Formula	Space group	Method	Computed smallest direct gap [eV]
orthorhombic O4 Sn1 Te1	Cmmm	PBE0@PBE	3.441
rhombohedral H1 Na1 Nb2 O6	R3	DFT-PBEsol	2.967